Sr3AlSb3 in Cmce, Al on the Sb site (AlSb), crystallographic site 8f, atomic coordinates (0, 0.21, 0.39) / DFT-HSE06 / transition level above valence band (+1/0): 0.16 eV / transition level below conduction band (+1/0): 0.87 eV / transition level above valence band (0/-1): 0.59 eV / transition level below conduction band (0/-1): 0.44 eV